r²SCAN gives NaYCu₂O₄ (P4/mmm) a crystal density of 5.47 g/cm^3, a formation energy with respect to competing phases of 21 meV atom⁻¹ and an energy of cohesion of 4.93 eV per atom.
r2SCAN+rVV10 gives CsAgAu2S2 (C2/m) a crystal density of 6.92 g/cm^3, a formation energy with respect to competing phases of -10 meV atom⁻¹ and an energy of cohesion of 3.48 eV per atom.
r2SCAN+rVV10 gives K₂BaSnTe₄ (I4̄2m) a crystal density of 4.77 g/cm^3, a formation energy with respect to competing phases of 2 meV atom⁻¹ and an energy of cohesion of 3.35 eV per atom. In experiments on K2BaSnTe4 (cubic), the density is 4.745 g/cm³ (single crystal, calculated from X-ray cell).
r²SCAN gives Cs₂Sn₂O₃ (R3̄m) a crystal density of 4.97 g/cm^3, a formation energy with respect to competing phases of 22 meV atom⁻¹ and an energy of cohesion of 3.88 eV per atom. Measurements on Cs2Sn2O3 (orthorhombic, Pnma) find a density of 4.84 g/cm³.
r²SCAN gives ThRhGeH (P-6m2) a crystal density of 10.51 g/cm^3, a formation energy with respect to competing phases of 3 meV atom⁻¹, an energy of cohesion of 5.25 eV per atom and a total DOS at the Fermi energy of 0.47 per eV per atom.
PBEsol predicts that CaPt2Zn2 (I4/mmm) has a crystal density of 10.21 g/cm^3 and a total DOS at the Fermi energy of 0.36 per eV per atom.
r²SCAN predicts that rubidium tetrachloroplatinate (Rb₂PtCl₄) (P4/mmm) has a crystal density of 3.70 g/cm^3, a formation energy with respect to competing phases of 0 meV atom⁻¹ and an energy of cohesion of 3.36 eV per atom.
r2SCAN+D4 predicts that CuAuH2S2 (Cmme) has a crystal density of 5.49 g/cm^3 and a formation energy with respect to competing phases of 60 meV atom⁻¹.